Simulation summary

DFT (r2SCAN) predicts that the (101̄1) surface of rhombohedral Al₃MnCa₂ (No. 166) has a surface energy per unit area of 1.03 J/m2.

a fit to the RPA's screening (on r2SCAN's bands) predicts that tetragonal Ba₄Sb₂S (No. 122) has a range-separation parameter of 1.15 Å⁻¹.

DFT (r2SCAN) predicts that tetragonal GaLaO₂ (No. 129) has a mass per unit volume of 5.82 g/cm3, a decomposition energy ΔE_d (compound minus competing phases) of 212 meV per atom, a crystal binding energy relative to isolated atoms of 5.69 eV atom⁻¹ and a N(E_F) of 0.10 per eV per atom.

r2SCAN+rVV10 gives monoclinic InFeBiTe₄ (No. 14) a theoretical band-gap energy of 0.43 eV.

a fit to the RPA's screening (on r2SCAN's bands) predicts that tetragonal AlPO₄ (No. 121) has a range-separation parameter of 1.41 Å⁻¹.

r2SCAN+rVV10 gives orthorhombic Sn₂YO₃F (No. 44) a theoretical band-gap energy of 1.17 eV.

DFT (r2SCAN) predicts that trigonal Li₂S (No. 164) has a mass per unit volume of 1.79 g/cm3, a decomposition energy ΔE_d (compound minus competing phases) of 136 meV per atom and a crystal binding energy relative to isolated atoms of 3.41 eV atom⁻¹. Experimentally, Li2S (Fm-3m) has a cohesive energy of 3.59 eV per atom (heats of formation). Experimentally, Li2S (fluorite, Fm-3m) has a density of 1.63 g/cm³ (X-ray).

r2SCAN+rVV10 predicts that orthorhombic Ni₂S₃ (No. 31) has a maximum atomic magnetic moment μ_max of 1.29 Bohr magnetons and a magnetization of 0.00 T.

DFT (r2SCAN) gives orthorhombic Cu₇O₃ (No. 47) a heat of formation of -0.43 eV atom⁻¹.

DFT (r2SCAN) predicts that trigonal Nb₂Ti₃Sb (No. 164) (remark: the magnetic order is undecided) has a net spin moment of 0.00 μB per atom.

DFT (r2SCAN) gives hexagonal ScF₃ (No. 182) a modulus of rigidity (G) of 31 GPa and a Young's modulus of 76 GPa.

DFT (r2SCAN) predicts that orthorhombic CoAlB₃O₈H (No. 33) has a net spin moment of 0.00 μB per atom.